DFT results

Compound  Symmetry  Functional  Remark  Enthalpy of formation [eV atom⁻¹]
Ni₃IrGeSi₃  #6  SCAN  doubtful: it includes the strain energy of another functional's geometry  -0.5
NiRuHf₂  #123  DFT (LDA)  doubtful: it includes the strain energy of another functional's geometry  -0.6